Sn2CdZnO6 in #8 was studied in PBE+D3, where its E_mix (ref. ZnSnO3 and CdSnO3, both C2/m) equals 6.513 meV atom⁻¹.